Calculated properties

RPBE run on N atom adsorbed on H-terminated Ru(0001) (one H per fcc hollow), coverage 0.99 per nm² (remark: at best metastable, as a reacted form is lower in r2SCAN+rVV10; a bond of the surface opens) finished: shortest bond length between an N atom of the adsorbate and an Ru atom of the surface = 1.96 Å